First-principles data

According to r2SCAN, GeSi2 (space group #156) (+2% uniaxial strain along [0001], other dimensions held) has a calculated band-gap energy of 0.7 eV.